DFT results

formula & space group & functional & result & lab value \\
\hline
LaO4 & Pcca, no. 54 & HSE06 & computed band gap Eg 2.8 eV & - \\
SrCdSnO4 & P21/c & r²SCAN & magnetic moment 0.0 μB/atom & - \\
Mn2SrCsSb4 & P4mm, no. 99 & r²SCAN & maximum magnetic moment on an individual atom 4.11 μB; spontaneous magnetization 0.00 T; Fermi-level spin polarization magnitude 0.0 %; E(lowest non-FM order) − E(FM) -253 meV per magnetic atom & - \\
CrFe3Li4O8 & C2/m, no. 12 & r2SCAN+U & computed smallest direct gap 2.12 eV & - \\
OsCrBa2O6 & Fm-3m, no. 225 & r²SCAN & density 8.03 g/cc; E_compound − E_competing phases 22 meV/atom; cohesive energy of the solid 5.66 eV atom⁻¹ & - \\
BiZnNa & P6_3/mmc, no. 194 & r²SCAN & density 5.88 g/cc; E_compound − E_competing phases 24 meV/atom; total DOS at the Fermi energy 0.013 per eV per atom & - \\
K2PtP2 & Cmcm & HSE06 & computed band gap Eg 0.0 eV & - \\
NbRb2Cl6 & I4/mmm, no. 139 & r2SCAN+rVV10 & magnetic moment 0.0 μB/atom & - \\
GdLaI6 & R3, no. 146 & r2SCAN+rVV10 & E_form -1.6 eV atom⁻¹ & - \\
Zn4CuNiLa2 & Amm2, no. 38 & GGA-PBE & density 7.17 g/cc; cohesive energy of the solid 3.00 eV atom⁻¹; total DOS at the Fermi energy 0.41 per eV per atom & - \\
InBiCs2F6 & Fm-3m, no. 225 & HSE06 & computed band gap Eg 2.9 eV & - \\
Zr2IBr3 & P3m1, no. 156 & r2SCAN+rVV10 & magnetic moment 0.0 μB/atom & - \\
iridium hexafluoride & R-3, no. 148 & HSE06 & magnetic moment 0.0 μB/atom & - \\
Re2ScO6 & P4_2/mnm, no. 136 & r²SCAN & density 8.33 g/cc; cohesive energy of the solid 6.22 eV atom⁻¹; total DOS at the Fermi energy 0.234 per eV per atom & - \\
ReGe2 & C2/m, no. 12 & r²SCAN & E_form 0.0 eV atom⁻¹ & ReGe2 (phase not stated): formation enthalpy -8.37 kJ/mol (vapor-tension measurements) \\
tantalum arsenide & I4_1md, no. 109 & r²SCAN & incompressibility 188 GPa & - \\
Li4Cr2TcO7 & P1 & r2SCAN+rVV10 & density 4.70 g/cc; cohesive energy of the solid 5.09 eV atom⁻¹ & - \\
Al3AsO6 & P-3, no. 147 & r2SCAN+rVV10 & density 4.03 g/cc; E_compound − E_competing phases 16 meV/atom; cohesive energy of the solid 5.98 eV atom⁻¹ & - \\
HgGd2Na2O5 & P2_1/m, no. 11 & r²SCAN & cell volume per atom 15 Å³ per atom & - \\
Na2CuFeO4 & P-1 & r2SCAN+U & magnetic moment 0.0 μB/atom & - \\
RuI2F2 & Cmmm, no. 65 & r²SCAN & computed band gap Eg 0.8 eV & - \\
VOsF8 & P-1, no. 2 & r2SCAN+U & density 5.07 g/cc; E_compound − E_competing phases 56 meV/atom & - \\
NaAl2F7 & Cmcm & r²SCAN & E_form -3.7 eV atom⁻¹ & - \\
LaLuSe3 & Cmcm & r2SCANh & computed band gap Eg 1.3 eV & - \\